Computed values

- MgZnHfO₄ (Cm, #8): r²SCAN0 photon energy at which the absorption coefficient reaches 10 μm⁻¹ 7.148 eV, reflectance at 589 nm 7.519 %, n at 589 nm 1.756, 589 nm extinction coefficient 0.000, n at 193 nm 2.072, 193 nm extinction coefficient 0.040
- AgYS2 (Amm2): DFT (PBEsol) electron band mass 0.48 m_0
- Be₂Zn₂STe₃ (R3m, #160): r2SCAN meta-GGA c13 30.18 GPa, c33 126.5 GPa, c44 30.28 GPa, VRH Poisson's ratio 0.255, polycrystalline P-wave velocity 4.586 km/s, transverse elastic wave velocity in the polycrystal 2.629 km/s
- ScTa₂Sn₄ (I4/mmm, #139): PET-MAD-S 1.6 (machine-learned potential) (remark: without LO-TO splitting) highest Γ-point phonon frequency 205 cm⁻¹